When a sheet of BP (two layers, turned 180°, B over a hollow) is calculated with HSE06 hybrid DFT, the calculated direct gap Eg,dir is 0.889 eV.

When a nanosheet of WSSe (two layers, parallel, S over a hollow) is calculated with DFT-LDA, the calculated direct gap Eg,dir is 1.198 eV.

We ran DFT (PBE) on a nanosheet of tungsten diselenide (WSe2) (two layers, parallel, Se over W) and found that its calculated direct gap Eg,dir is 1.569 eV.

When a sheet of MoTe2 (two layers, turned 180°, Te over a hollow) is calculated with HSE06@PBE (remark: doubtful: the step to a band edge, which was taken from another method's bands, may not hold here), the calculated direct gap Eg,dir is 1.670 eV.

We ran DFT (PBE) on a nanosheet of tungsten disulfide (WS2) (two layers, turned 180°, S over W) and found that its calculated direct gap Eg,dir is 1.936 eV.

When a nanosheet of AsSbSe2Te (two layers, parallel, Se over Se) is calculated with PBE+D3(BJ) (remark: doubtful), the calculated direct gap Eg,dir is 0.561 eV.

When a nanosheet of Zn2PBr (two layers, turned 180°, Br over P) is calculated with HSE06 hybrid DFT, the calculated direct gap Eg,dir is 1.031 eV.

When a nanosheet of Bi2Te2S (two layers, parallel, Te over Te) is calculated with HSE06@PBE, the calculated direct gap Eg,dir is 1.397 eV.

We ran DFT-LDA on a nanosheet of tungsten ditelluride (WTe2) and found that its calculated direct gap Eg,dir is 1.120 eV.

We ran HSE06 hybrid DFT on a nanosheet of indium monoselenide (InSe) and found that its calculated direct gap Eg,dir is 2.510 eV.

We ran HSE06@PBE on a nanosheet of gallium selenide (GaSe) and found that its calculated direct gap Eg,dir is 2.937 eV.

We ran non-SCC DFTB+LJ (tight binding) on a sheet of MoS2 and found that its calculated direct gap Eg,dir is 2.208 eV.

We ran DFT (PBEsol) on a nanosheet of molybdenum diselenide (MoSe2) (two layers, parallel, Se over Mo) and found that its calculated direct gap Eg,dir is 1.488 eV.

When a nanosheet of tin disulfide (SnS2) is calculated with DFT-LDA, the calculated direct gap Eg,dir is 1.746 eV.

We ran HSE06 hybrid DFT on a nanosheet of MoSTe (two layers, parallel, S over Te) and found that its calculated direct gap Eg,dir is 0.728 eV.

We ran HSE06@PBE on a sheet of Hf2N2IBr and found that its calculated direct gap Eg,dir is 3.204 eV.